LaBi$_2$O$_4$Te (P4/mmm); r²SCAN; Te-site V$_{zz}$: -50.0 ×10²¹ V/m²; EFG asymmetry (Te): 0.00
Li$_3$Pd$_2$Sn (Fddd); r²SCAN; Pd-site V$_{zz}$: 11.0 ×10²¹ V/m²; EFG asymmetry (Pd): 0.66; magnitude of the Pd quadrupole coupling constant: 175 MHz; position of the highest-frequency peak in the palladium NQR spectrum: 49.0 MHz; Sn-site V$_{zz}$: 4.94 ×10²¹ V/m²; EFG asymmetry (Sn): 0.15
K$_4$Ce$_3$ScS$_8$ (R$\bar{3}$m); r2SCAN+rVV10; Sc-site V$_{zz}$: 0.42 ×10²¹ V/m²; EFG asymmetry (Sc): 0.00; magnitude of the Sc quadrupole coupling constant: 2.22 MHz; position of the highest-frequency peak in the scandium NQR spectrum: 0.476 MHz
CuV2Se2S2 (F-43m); r²SCAN; S-site V$_{zz}$: -0.14 ×10²¹ V/m²; EFG asymmetry (S): 0.00; magnitude of the S quadrupole coupling constant: 0.239 MHz; position of the highest-frequency peak in the sulfur NQR spectrum: 0.119 MHz
Sr2Y3Te6 (C2/m); r2SCAN+rVV10; Sr-site V$_{zz}$: -0.75 ×10²¹ V/m²; EFG asymmetry (Sr): 0.13; magnitude of the Sr quadrupole coupling constant: 5.56 MHz; position of the highest-frequency peak in the strontium NQR spectrum: 0.925 MHz
Tl$_2$SnTeO$_6$ (P$\bar{3}$1c); r2SCAN+rVV10; O-site V$_{zz}$: 10.0 ×10²¹ V/m²; EFG asymmetry (O): 0.84; magnitude of the O quadrupole coupling constant: 6.21 MHz; position of the highest-frequency peak in the oxygen NQR spectrum: 1.68 MHz
Ca2LaIrO6 (P21/c); r²SCAN; Ca-site V$_{zz}$: -3.41 ×10²¹ V/m²; EFG asymmetry (Ca): 0.72; magnitude of the Ca quadrupole coupling constant: 3.37 MHz; position of the highest-frequency peak in the calcium NQR spectrum: 0.682 MHz; La-site V$_{zz}$: -16.0 ×10²¹ V/m²; EFG asymmetry (La): 0.53
La$_2$NpS$_5$ (Pnma); r²SCAN; La-site V$_{zz}$: 7.68 ×10²¹ V/m²; EFG asymmetry (La): 0.20; magnitude of the La quadrupole coupling constant: 38.3 MHz; position of the highest-frequency peak in the lanthanum NQR spectrum: 8.17 MHz
LaCuGa$_2$ (Cmcm); r²SCAN; La-site V$_{zz}$: 4.35 ×10²¹ V/m²; EFG asymmetry (La): 0.80; magnitude of the La quadrupole coupling constant: 21.7 MHz; position of the highest-frequency peak in the lanthanum NQR spectrum: 4.32 MHz; Cu-site V$_{zz}$: -1.13 ×10²¹ V/m²; EFG asymmetry (Cu): 0.52
La$_2$Ni$_4$SbAs$_3$ (P$\bar{4}$m2); r²SCAN; La-site V$_{zz}$: 2.45 ×10²¹ V/m²; EFG asymmetry (La): 0.70; magnitude of the La quadrupole coupling constant: 12.2 MHz; position of the highest-frequency peak in the lanthanum NQR spectrum: 2.48 MHz; Sb-site V$_{zz}$: -21.5 ×10²¹ V/m²; EFG asymmetry (Sb): 0.00
Ag$_4$PaF$_{10}$ (I4/m); r²SCAN; Ag-site V$_{zz}$: 3.45 ×10²¹ V/m²; EFG asymmetry (Ag): 0.46
BaZn$_2$In$_2$ (I4/mmm); r²SCAN; Ba-site V$_{zz}$: 3.05 ×10²¹ V/m²; EFG asymmetry (Ba): 0.00; magnitude of the Ba quadrupole coupling constant: 17.4 MHz; position of the highest-frequency peak in the barium NQR spectrum: 8.70 MHz; Zn-site V$_{zz}$: -2.25 ×10²¹ V/m²; EFG asymmetry (Zn): 0.00
BaNb$_2$O$_3$(AsO$_4$)$_2$ (R$\bar{3}$m); r²SCAN; Ba-site V$_{zz}$: -6.73 ×10²¹ V/m²; EFG asymmetry (Ba): 0.00; magnitude of the Ba quadrupole coupling constant: 38.4 MHz; position of the highest-frequency peak in the barium NQR spectrum: 19.2 MHz; Nb-site V$_{zz}$: -0.93 ×10²¹ V/m²; EFG asymmetry (Nb): 0.00
Sr$_2$LuRuO$_6$ double perovskite; r²SCAN; Sr-site V$_{zz}$: -4.11 ×10²¹ V/m²; EFG asymmetry (Sr): 0.58; magnitude of the Sr quadrupole coupling constant: 30.3 MHz; position of the highest-frequency peak in the strontium NQR spectrum: 4.91 MHz; Lu-site V$_{zz}$: 1.69 ×10²¹ V/m²; EFG asymmetry (Lu): 0.66
V$_6$MnSi (Pm$\bar{3}$); r²SCAN; V-site V$_{zz}$: -3.59 ×10²¹ V/m²; EFG asymmetry (V): 0.96; magnitude of the V quadrupole coupling constant: 4.51 MHz; position of the highest-frequency peak in the vanadium NQR spectrum: 0.871 MHz; Mn-site V$_{zz}$: 0.00 ×10²¹ V/m²; Si-site V$_{zz}$: 0.00 ×10²¹ V/m²
Sr2Pt4Al3Si (P-4m2); r²SCAN; Sr-site V$_{zz}$: 1.35 ×10²¹ V/m²; EFG asymmetry (Sr): 0.46; magnitude of the Sr quadrupole coupling constant: 9.94 MHz; position of the highest-frequency peak in the strontium NQR spectrum: 1.63 MHz; Si-site V$_{zz}$: -0.96 ×10²¹ V/m²; EFG asymmetry (Si): 0.00